Computed values

Ti9In2Pd16 [No. 12], far pair; r2SCAN; minimum In–In separation: 4.571 Å
As14In2Te19 [No. 1], far pair; rVV10; minimum In–In separation: 5.110 Å
In2B25P27 [R3m], far pair; HSE06; minimum In–In separation: 5.675 Å